cubic HfTaTc2 (space group Fm-3m)
functional: DFT-r2SCAN
ε1 at 633 nm: 19
absorptive part ε2 of the complex permittivity for 633 nm light: 14